Simulation summary

Calculations on LuBi3O6 [R-3, No. 148] with HSE06 yield a calculated band gap of 3.45 eV.
Calculations on Ca3MgTe4 [R-3m, No. 166] with r2SCAN yield a calculated band gap of 2.02 eV.
With HSE06 with spin-orbit coupling, we obtain for HgP2 [P-3m1, No. 164] a calculated band gap of 0.07 eV.
With r2SCAN, we obtain for CaMgCu10 [Pmmm] a calculated band gap of 0.00 eV.
Calculations on SrPdTeO6 [P312, No. 149] with HSE06 yield a calculated band gap of 3.54 eV.
As measured, Hf0.5Ti0.5O2 (orthorhombic, Pbcn) has an optical gap of 3.42 eV (film, annealed, indirect allowed transition, XPS Hf:Ti 0.38:0.62, optical absorption). With HSE06, we obtain for ordered Hf0.5Ti0.5O2 [P21212, No. 18] a calculated band gap of 4.34 eV.
Calculations on InGeTe3 [P-31m] with HSE06 yield a calculated band gap of 0.67 eV.
With PBEsol, we obtain for YSc4Zr [Amm2, No. 38] a calculated band gap of 0.00 eV.
With HSE06, we obtain for GeSiO4 [P3121] a calculated band gap of 6.51 eV.
Measurements on ZnSnP2 (I-42d) find a band gap of 1.66 eV (chalcopyrite, at Γ). Calculations on chalcopyrite ZnSnP2 [I-42d, No. 122] with DD-RSH-CAM with spin-orbit coupling yield a calculated band gap of 1.72 eV.
With HSEsol, we obtain for ordered Hg0.8Cd0.2Se [I-4m2, No. 119] a calculated band gap of 0.00 eV.
With r²SCANh, we obtain for BaTaO3 [Pm-3m, No. 221] a calculated band gap of 0.00 eV.
With HSE06, we obtain for Rb2Te3 [Pnma, No. 62] a calculated band gap of 1.38 eV.
With r2SCAN, we obtain for MgPd4 [I4/m, No. 87] a calculated band gap of 0.00 eV.
With DD-RSH-CAM with spin-orbit coupling, we obtain for Y4O4S3 [Amm2, No. 38] a calculated band gap of 3.58 eV.
With r²SCAN+rVV10, we obtain for TlTeS [P1, No. 1] a calculated band gap of 0.90 eV.
With r²SCAN+U, we obtain for LuCuO3 [Pnma, No. 62] a calculated band gap of 0.55 eV.
With HSE06, we obtain for Cu2ZnSnTe2Se2 [C2, No. 5] a calculated band gap of 0.56 eV.
With r²SCAN+U, we obtain for KVO2(SO4) [P212121, No. 19] a calculated band gap of 2.13 eV.
Calculations on YIn(PO4)2 [I-4m2] with r2SCAN yield a calculated band gap of 4.14 eV.
Calculations on Sn2O3 [P21/c, No. 14] with HSE06 yield a calculated band gap of 2.49 eV.
With HSE06, we obtain for BaGe4O9 [P-6c2, No. 188] a calculated band gap of 4.92 eV.
Calculations on CdInSbTe [R3m, No. 160] with HSE06 yield a calculated band gap of 0.81 eV.
With r2SCAN, we obtain for BaGa12O19 [P63mc, No. 186] a calculated band gap of 3.00 eV.